Calculated properties

Within r2SCAN, Vac(F)⁰ in CsF₃V (Pm3̄m) (supercell size: 40 atoms) is found to have an average outward displacement of the defect's nearest neighbors of -0.012 Å and a largest host-atom relaxation distance of 0.054 Å.
Within r2SCAN, V(Mg)⁰ in InMgRh₂ (P4/mmm) (supercell size: 32 atoms) is found to have an average outward displacement of the defect's nearest neighbors of -0.018 Å and a largest host-atom relaxation distance of 0.041 Å.
Within r2SCAN, a neutral Si vacancy in Sc4Si3 (I-43d) (28-atom cell) is found to have an average outward displacement of the defect's nearest neighbors of 0.052 Å and a largest host-atom relaxation distance of 0.130 Å.
A neutral Cu vacancy in CaZrCu2 (P4/mmm) (32-atom cell) was studied in r2SCAN, where its average outward displacement of the defect's nearest neighbors equals -0.036 Å and its largest host-atom relaxation distance equals 0.051 Å.
Vac(V)⁰ (11-fold site) in HfP₄V₆ (P6̄m2) (supercell size: 33 atoms) was studied in r2SCAN, where its average outward displacement of the defect's nearest neighbors equals -0.011 Å and its largest host-atom relaxation distance equals 0.123 Å.
Within r2SCAN, V(Co)⁰ (next to 2 Co and 10 Pt) in Co₃Pt₁₃ (Amm2) (supercell size: 32 atoms) is found to have an average outward displacement of the defect's nearest neighbors of 0.001 Å and a largest host-atom relaxation distance of 0.119 Å.
Within r2SCAN, Au(Mg)⁰ in AuMg₂Pd₉ (P4/mmm) (supercell size: 24 atoms) is found to have an average outward displacement of the defect's nearest neighbors of 0.013 Å and a largest host-atom relaxation distance of 0.021 Å.
Within PBEsol, a neutral Te vacancy (next to 3 Ga and 3 In) in InGeGaTe3 (P3m1) (24-atom cell) is found to have an average outward displacement of the defect's nearest neighbors of -0.213 Å and a largest host-atom relaxation distance of 1.509 Å.